Calculated properties

crystal, symmetry, lab value, theory, result
Zn2SiO4-III, Pnma, "Zn2SiO4 (willemite, R-3): refractive index 1.7 (at 589 nm), size of the birefringence 0.03 (at 589 nm)", r²SCAN shifted to the HSE06 gap, long-wavelength refractive index 1.68; ε∞ 2.82; n(589 nm) 1.70; birefringence Δn at long wavelengths 0.017; Δn at 589 nm 0.019; Abbe number 53
Ba4Pt, "Pm-3m, no. 221", -, r2SCAN, ΔEf -0.4 eV atom⁻¹